silicon substituted for nickel at the (011) twin boundary in MnP-structured NiSi (1.51 solute atoms per nm²) was studied in r2SCAN (remark: not checked against measurements), where its segregation energy at the most favorable site relative to the corresponding bulk NiSi site, negative if segregating equals -0.37 eV.